* wurtzite GaN (P63mc), Rh on Ga's site: DD-RSH-CAM nearest-neighbour distance d_NN of Rh (neighbour: N), charge +2 1.89 Å, off-center distance of the Rh dopant, charge state +2 0.05 Å, nearest-neighbour distance d_NN of Rh (neighbour: N), charge +1 1.94 Å, off-center distance of the Rh dopant, charge state +1 0.08 Å, nearest-neighbour distance d_NN of Rh (neighbour: N), charge 0 1.99 Å, off-center distance of the Rh dopant, charge state 0 0.03 Å